1. KCeCoSe3 (space group Cmcm): r2SCAN+rVV10 formation energy -1.42 eV per atom
2. Hf3Sn (space group I4/mmm): r2SCAN meta-GGA field gradient Vzz (Sn) 1.69 ×10²¹ V/m², field gradient's asymmetry (Sn) 0.00
3. CoPdTeO₆ (space group P3̄1c): r2SCAN+U Curie Weiss temperature -16 K
4. C16H13ClFN3O2S (space group P-1): r2SCAN+rVV10 shifted to the HSE06 gap refractive index at 589 nm (at 5° from a) 1.60, refractive index at 589 nm (at 37° from b) 1.92, refractive index at 589 nm (at 44° from c) 2.55
5. Pb7Bi4Se13 (space group C2/m): r2SCAN+rVV10 mean Bader basin volume (Pb) 26.0 Å³, mean Bader basin volume (Bi) 24.1 Å³, mean Bader basin volume (Se) 32.3 Å³
6. C₁₄H₉MnO₇ (space group P1̄): HSE06 hybrid DFT theoretical least direct gap 3.74 eV, theoretical band gap with spin-orbit coupling 3.72 eV
7. NiIr₃Sb₈ (space group P2/m): r2SCAN meta-GGA colour CIELAB (L*) 73, colour CIELAB (a*) 1, colour CIELAB (b*) -3, colour CIELAB (C*) 3
8. Y₅RuIr₂ (space group Pbam), 193Ir nuclear gamma resonance (NGR) spectrum: r2SCAN meta-GGA isomer shift against Ir metal (Ir) 2.31 mm/s
9. Tl₂Sn₂Se₃ (space group C2/m): r2SCAN+rVV10 interband ε2 (0.5 eV) 0.17, interband ε2 (0.75 eV) 0.58, interband ε2 (1 eV) 1.9, interband ε2 (1.25 eV) 4.9, interband ε2 (1.5 eV) 8.8, interband ε2 (2 eV) 17
10. Li₂LaCeF₈ (space group I4̄): r2SCAN+U other spins edge below the valence band top 4.50 eV, other spins edge above the conduction band bottom 0.86 eV
11. LiTa₂H₆ (space group C2/m): r2SCAN meta-GGA states at the Fermi level 0.27 per eV per atom
12. Mg2InUS6 (space group R3): r2SCAN meta-GGA formation energy -1.36 eV per atom
13. SrLaAgSe₃ (space group Pnma): r2SCAN+rVV10 nearest neighbours (Ag–Se) 2.67 Å, nearest neighbours (La–Se) 2.99 Å, nearest neighbours (Sr–Se) 3.13 Å
14. Rb₂SmAcSe₄ (space group P2/m): HSE06 hybrid DFT (remark: 4f levels left out) theoretical least direct gap 2.94 eV
15. AgZnF₃ (space group R3̄c): r2SCAN+SOC valence spin splitting 0.00 meV, valence spin splitting coefficient α 0.00 eV Å, conduction spin splitting 0.00 meV, conduction spin splitting coefficient α 0.00 eV Å
16. NiCoF₄ (space group Cmmm): HSE06 hybrid DFT theoretical least direct gap 4.98 eV